formula	symmetry	theory	result
orthorhombic YSc₂Sb	No. 63	r2SCAN+rVV10	mean Bader basin volume (Y) 18.8 Å³; mean Bader basin volume (Sc) 18.9 Å³; mean Bader basin volume (Sb) 41.8 Å³
tetragonal Sc₂AgAl₂	No. 127	r²SCAN	interband ε2 (0.5 eV) 62; interband ε2 (0.75 eV) 40; interband ε2 (1 eV) 26; interband ε2 (1.25 eV) 23; interband ε2 (1.5 eV) 19; interband ε2 (2 eV) 18
tetragonal Y₃S₄	No. 139	r²SCAN	absorption of a small sphere in water (400 to 700 nm) 4.3 μm²/μm³; absorption of a small sphere in water (700 to 1350 nm) 26 μm²/μm³
Hf3AlB4	Pmmm	r²SCAN	permittivity at 633 nm (ε1) 6.0; permittivity at 633 nm (ε2) 18